DFT results

## V2MoO7 in P213
r²SCAN+U results
net magnetic moment μ: 0.20 μB per atom

## NaCa5Cu6P5Te in Cm
r²SCANh results
net magnetic moment μ: 0.00 μB per atom

## CaLu2ZrSeS5 in Cm
r²SCAN results
net magnetic moment μ: 0.00 μB per atom

## Bi4In2S9 in P-3c1
r²SCAN+rVV10 results
net magnetic moment μ: 0.00 μB per atom

## HfGe in I41/amd
r²SCAN results
net magnetic moment μ: 0.00 μB per atom

## Ba5Sc2Ti2O11F2 in I4/mmm
r²SCAN results
net magnetic moment μ: 0.00 μB per atom

## ordered Ga0.5Al0.5Sb in R3m
HSE06+D3 results
net magnetic moment μ: 0.00 μB per atom

## Zr4Co7Sn4 in R3m
r²SCAN results
remark: the magnetic order is undecided
net magnetic moment μ: 0.00 μB per atom

## BaSrWO5 in Pnma
r²SCAN results
net magnetic moment μ: 0.00 μB per atom

## Zr2Be4H3 in Pm
r²SCAN results
net magnetic moment μ: 0.00 μB per atom

## BaNi7Sn12 in Im-3
r²SCAN results
net magnetic moment μ: 0.00 μB per atom

## Rb2MgSb4O12 in R-3
r²SCAN+rVV10 results
net magnetic moment μ: 0.00 μB per atom

## Bi2In3O5F5 in P-1
r²SCAN results
net magnetic moment μ: 0.00 μB per atom

## VCo2Bi in I4/mmm
r²SCAN results
net magnetic moment μ: 0.00 μB per atom

## Nb2Mn2FeSi in C2/m
r²SCAN results
net magnetic moment μ: 0.00 μB per atom

## AlCrV2O6 in R3
HSE06 results
net magnetic moment μ: 0.10 μB per atom

## rocksalt cadmium(II) sulfide
GGA-PBEsol results
net magnetic moment μ: 0.00 μB per atom

## Sr7LaIr4Ta4O24 in P1
r²SCAN results
net magnetic moment μ: 0.00 μB per atom

## CaY2AlO5Cl in P4/nmm
r²SCAN+rVV10 results
net magnetic moment μ: 0.00 μB per atom

## InSnNb2S4 in P-3m1
r²SCAN+rVV10 results
net magnetic moment μ: 0.00 μB per atom

## LiThCu4 in Cmmm
r²SCAN results
net magnetic moment μ: 0.00 μB per atom

## Li4CdGe2TeSe6 in Cc
r²SCAN results
net magnetic moment μ: 0.00 μB per atom

## Ag6GeO4(SO4) in I41/amd
HSE06 results
net magnetic moment μ: 0.00 μB per atom

## TlLa3O6 in R-3
r²SCAN results
net magnetic moment μ: 0.00 μB per atom

## Ca7MgZn8O16 in P1
r²SCANh results
net magnetic moment μ: 0.00 μB per atom

## mullite-type Bi2Al4O9
GGA-PBEsol results
net magnetic moment μ: 0.00 μB per atom

## Rh2MoO6 in P42/mnm
r²SCAN+U results
net magnetic moment μ: 0.00 μB per atom

## LiRhAl2 in Fm-3m
r²SCAN results
net magnetic moment μ: 0.00 μB per atom

## HfSn2F8 in C2/m
r²SCAN+rVV10 results
net magnetic moment μ: 0.00 μB per atom

## strontium pernitride in I4/mmm
r²SCAN results
net magnetic moment μ: 0.00 μB per atom

## Mn2AsTe in I-42d
r²SCAN results
net magnetic moment μ: 2.25 μB per atom

## TaW8 in I4/mmm
r²SCAN results
net magnetic moment μ: 0.00 μB per atom